formula, case, theory, Wiberg bond order from Ce to the ligand's alcohol O, Wiberg bond order from Ce to the ligand's carboxyl O, lowest Wiberg bond order from Ce to water, highest Wiberg bond order from Ce to water
[Ce(C4H5O6)(H2O)6]³⁺ in aqueous solution, "dodecahedral, singlet, ligand bound by 1 alcohol O and 1 carboxyl O, protonated at alcohol O and carboxyl O ×2; ligand, in any protonation state: L-tartrate", ωB97M-V/SMD//B3LYP-D4 with no outer waters, 1.31, 0.38, 0.38, 0.45